We ran r²SCAN on N substituting for O in Li3OCl [Pm-3m] (1 in 8) and found that its lattice constant a is 3.862 Å, its mean distance from the doped site to its 6 nearest neighbours is 1.986 Å and its change in volume per atom is 1.832 %.